Compound	Case	Functional	Remark	Energy of the transition state less that on the clean surface, both relative to the gas [eV]
reaction Ru(CH2CHCHCH2)(PhEt)* → Ru(CH2CHCHCH2)* + PhEt* on Ru(10-15) precovered with 5.9 O per nm²	1.69 nm² cell, PhEt: ethylbenzene	optB88-vdW//rev-vdW-DF2	the same calculation in rev-vdW-DF2 missed its lab check on clean surfaces' barriers; the layer rearranges into a higher form than its reference, and a lower one may exist; the search may have missed a lower arrangement of the layer; a lower path, on which other bonds change too, may exist; the clean surface's value is doubtful; only an estimate, as no saddle converged	1.77